Hg₂SnSiP₄ (space group #82) by r²SCAN => bulk modulus K 74 GPa